First-principles data

Formula, Symmetry, System, Functional, Remark, Result, experimental value
fcc metallic lithium, -, "neutral Li_i, supercell size: 36 atoms, reference: pure elements", GGA-PBEsol, -, defect formation energy 0.73 eV, -
NaLiTaNbO6, R3, -, r²SCAN, -, bulk modulus 120 GPa, -
WMoSe2Te2, P-6m2, -, PBE+D3(BJ), -, lattice constant a 3.382 Å; lattice constant c 13.18 Å, -
Mg2MoN2Cl, P-6m2, "Bi_Mo, 1-in-4 replacement", GGA-PBEsol, -, substitution energy 2.34 eV, -
CrIBr2, -, nanosheet, GGA-PBEsol, -, largest spin moment on one atom 2.768 μB, -
SrCuFeO3, Amm2, -, rigid-ion Morse (force field), doubtful: it relaxed to a cell whose proportions differ from the given one's by over 8%; without LO-TO splitting, top optical phonon 686 cm⁻¹, -
HfTi2 (110) surface, C2/m, 11.5 Å thick layer, DFT-LDA, -, density of states within about 0.2 eV of the Fermi level 1.268 states/eV per atom, -
BaCa2Ta3O9, P-3m1, -, GGA-PBEsol, -, density of states within about 0.4 eV of the Fermi level 0.231 states/eV per atom, -
TiNbN2 (001) surface, I4_1/amd, 6.5 Å thick layer, DFT-LDA, -, calculated band gap 0.00 eV, -
Sr3ZrTiRuO9, P3m1, -, HSEsol, -, largest spin moment on one atom 1.151 μB, -
Ge2SbGaTe5, P3m1, "neutral v_Te (next to 3 Ga and 3 Ge), calculated in a cell of 36 atoms", rev-vdW-DF2, -, mean outward shift of the defect site's first shell of neighbours 0.119 Å; largest shift of a host atom 0.169 Å, -
TiMoN2, P-6m2, "(11-20) surface, 8.6 Å film", DFT-LDA, -, calculated band gap 0.00 eV, -
NiAl (nickel monoaluminide), R-3m, "(10-10) facet, 6.2 Å thick layer", RPBE, -, density of states within about 0.2 eV of the Fermi level 0.612 states/eV per atom, -
defect chalcopyrite HgIn2Te4, I-4, "neutral v_In (site 1 of 2), supercell size: 35 atoms, reference: pure elements", GGA-PBEsol, -, defect formation energy 2.46 eV, -
Ti7C3N4, R3m, "S_N (site 3 of 4), x_S = 8.33%", GGA-PBEsol, -, density of states within about 0.4 eV of the Fermi level 0.318 states/eV per atom, -
Sb4Se3Te3, Cm, "sheet, 1 layer", DFT-LDA, -, calculated smallest direct gap 0.912 eV, -
BiSb3Te6, Pm, -, r²SCAN, doubtful: it includes the strain energy of another functional's geometry, energy of mixing from Bi2Te3 and Sb2Te3 in the R-3m structure 1.619 meV/atom, -
CdZnSe2 (11-20) surface, P3m1, 6.2 Å thick layer, GGA-PBEsol, -, mean distance to the nearest neighbour 2.451 Å; distance between the film's outermost nuclei 4.629 Å; shortest distance between two atoms 2.373 Å, -
2H-CuGaO2, P63/mmc, "(11-20) surface, 4.5 Å film", GGA-PBE, -, calculated band gap 0.59 eV, "bulk CuGaO2 (phase not stated): optical gap 3.6 eV (direct absorption edge, at F and L points)"
IrCo3 (110) surface, Cmc2_1, 8.7 Å thick layer, GGA-PBE, -, mean distance to the nearest neighbour 2.467 Å; distance between the film's outermost nuclei 7.492 Å; shortest distance between two atoms 2.409 Å, -
AuCuSn2, P-3m1, "(11-20) surface, 8.5 Å film", GGA-PBE, doubtful: it includes the strain energy of another functional's geometry, surface energy 0.65 J/m², -
CaCuP, P63/mmc, -, r²SCAN, -, volume 18.4 Å³ per atom, -
cubic potassium bromoplatinate, -, -, HSE06@PBE, -, calculated smallest direct gap 2.111 eV, -
Sn2S3Te, P3m1, "neutral v_S (site 2 of 3), supercell size: 24 atoms, reference: pure elements", r2SCAN+rVV10, doubtful: it includes the strain energy of another functional's geometry, defect formation energy 2.01 eV, -
InNbO3, R3m, -, DFT-LDA, doubtful: it includes the strain energy of another functional's geometry, energy of formation -2.38 eV per atom, -
RuCuBC (010) surface, Amm2, 3.5 Å thick layer, rev-vdW-DF2, -, work function 5.01 eV, -
3C-SiC, F-43m, "(110) surface, 6.2 Å film, hydrogen-capped", GGA-PBE, -, ionization potential 5.17 eV, -
alpha-vanadia (010) surface, -, 5.8 Å thick layer, HSE, -, ionization potential 7.65 eV, -
2H-aluminium phosphide, -, "neutral v_Al, aluminum-rich, 36 atoms/cell", r²SCAN, doubtful: it includes the strain energy of another functional's geometry, defect formation energy 5.51 eV, -
fluorite-type lutetium dihydride, Fm-3m, "Ta_Lu, 1-in-8 replacement", r2SCAN+SOC, -, substitution energy 2.09 eV, -
RuSeTe, Pmn2_1, -, PET-OMAD-S (machine-learned potential), -, volume 20.3 Å³ per atom, -
zinc-blende gallium(III) nitride (110) surface, -, 8.0 Å thick layer, PBE0@PBE, -, ionization potential 6.98 eV, GaN (P63mc): ionisation energy 7.5 eV (p-type; sum of electron affinity and band gap)